Computed values

CeMgTeO6 (P-31c) / DFT (r2SCAN) / energy difference between the first and second conduction bands: 0.00 eV / hole effective mass m_p*: 3.4 m0 / hole DOS mass m_dh: 12 m0 / effective density of states in the valence band at 300 K: 1e+21 per cm³ / energy spacing of the two uppermost valence bands: 0.03 eV
UO₂(H₃PO₂)(H₂PO₂)₂ (P2₁2₁2₁) / DFT (r2SCAN) / energy difference between the first and second conduction bands: 0.00 eV / hole effective mass m_p*: 6.0 m0 / hole DOS mass m_dh: 6.8 m0 / effective density of states in the valence band at 300 K: 4.4e+20 per cm³ / energy spacing of the two uppermost valence bands: 0.00 eV
K₂DyNpO₆ (Fm3̄m) / DFT (r2SCAN) / energy difference between the first and second conduction bands: 0.80 eV / hole effective mass m_p*: 2.4 m0 / hole DOS mass m_dh: 23 m0 / effective density of states in the valence band at 300 K: 2.8e+21 per cm³ / energy spacing of the two uppermost valence bands: 0.00 eV
RbCeNbO₅ (C2/c) / DFT (r2SCAN) / energy difference between the first and second conduction bands: 0.00 eV / hole effective mass m_p*: 1.7 m0 / hole DOS mass m_dh: 5.2 m0 / effective density of states in the valence band at 300 K: 2.9e+20 per cm³ / energy spacing of the two uppermost valence bands: 0.55 eV
Na₃NpO₄(OH)₂·2H₂O (P2₁/c) / DFT (r2SCAN) / energy difference between the first and second conduction bands: 0.00 eV / hole effective mass m_p*: 5.7 m0 / hole DOS mass m_dh: 5.0 m0 / effective density of states in the valence band at 300 K: 2.8e+20 per cm³ / energy spacing of the two uppermost valence bands: 0.08 eV
Na2YNpO6 (P21/c) / DFT (r2SCAN) / energy difference between the first and second conduction bands: 0.00 eV / hole effective mass m_p*: 4.0 m0 / hole DOS mass m_dh: 8.2 m0 / effective density of states in the valence band at 300 K: 5.9e+20 per cm³ / energy spacing of the two uppermost valence bands: 0.00 eV
CaCe(BO₃)₂ (R3̄) / DFT (r2SCAN) / energy difference between the first and second conduction bands: 0.14 eV / hole effective mass m_p*: 5.8 m0 / hole DOS mass m_dh: 11 m0 / effective density of states in the valence band at 300 K: 9.5e+20 per cm³ / energy spacing of the two uppermost valence bands: 0.05 eV
GaNpO₄(OH)₂ (P1̄) / DFT (r2SCAN) / energy difference between the first and second conduction bands: 0.50 eV / hole effective mass m_p*: 2.0 m0 / hole DOS mass m_dh: 2.2 m0 / effective density of states in the valence band at 300 K: 8.5e+19 per cm³ / energy spacing of the two uppermost valence bands: 0.67 eV
RbNaCeF₆ (P3̄1c) / DFT (r2SCAN) / energy difference between the first and second conduction bands: 0.00 eV / hole effective mass m_p*: 24 m0 / hole DOS mass m_dh: 18 m0 / effective density of states in the valence band at 300 K: 1.9e+21 per cm³ / energy spacing of the two uppermost valence bands: 0.00 eV
CsBe₂ScF₈ (R3̄) / DFT (r2SCAN) / energy difference between the first and second conduction bands: 0.00 eV / hole effective mass m_p*: 29 m0 / hole DOS mass m_dh: 35 m0 / effective density of states in the valence band at 300 K: 5.3e+21 per cm³ / energy spacing of the two uppermost valence bands: 0.00 eV
NaBa₂NpO₆ (Fm3̄m) / DFT (r2SCAN) / energy difference between the first and second conduction bands: 1.04 eV / hole effective mass m_p*: 6.9 m0 / hole DOS mass m_dh: 27 m0 / effective density of states in the valence band at 300 K: 3.6e+21 per cm³ / energy spacing of the two uppermost valence bands: 0.00 eV
YZnNpO6 (P-31c) / DFT (r2SCAN) / energy difference between the first and second conduction bands: 0.00 eV / hole effective mass m_p*: 5.2 m0 / hole DOS mass m_dh: 8.8 m0 / effective density of states in the valence band at 300 K: 6.6e+20 per cm³ / energy spacing of the two uppermost valence bands: 0.00 eV